r2SCAN+rVV10 gives GdSnI$_8$O$_{23}$Cl [#1] a modulus of rigidity (G) of 20 GPa and a modulus of elasticity of 52 GPa. DD-r2SCANH with spin-orbit coupling gives Ti$_{13}$W$_2$O$_{32}$ [#5] a computed band-gap energy of 2.8 eV.